Calculated properties

Calculations on the initial uptake of pentakis(dimethylamido)tantalum with no inhibitor on clean Co(0001) vs. amorphous SiO$_{2}$ with 4.1 OH/nm² (precursor supplied at 10 Pa) with transition-state theory on r²SCAN+rVV10 (no better than guessing on published processes) (remark: this method missed its lab check on sticking probabilities; first steps on ideal surfaces, not a film's selectivity; one patch of a glass that a learned potential made; the slab has a lower form; this approach missed its lab check on selectivity; uptake on Co(0001) may be too high) yield a log10 of the uptake selectivity for Co(0001) over SiO$_{2}$ (ratio of rates) at 150 °C of 0.0, a log10 of the uptake selectivity for Co(0001) over SiO$_{2}$ (ratio of rates) at 250 °C of 0.0 and a log10 of the uptake selectivity for Co(0001) over SiO$_{2}$ (ratio of rates) at 350 °C of 0.0.